Simulation summary

1. Li4TeI2 (P-42m, no. 111): GGA-PBE mass per unit volume 2.44 g cm⁻³, energy above the convex hull of competing phases 176 meV atom⁻¹, energy of cohesion 2.62 eV/atom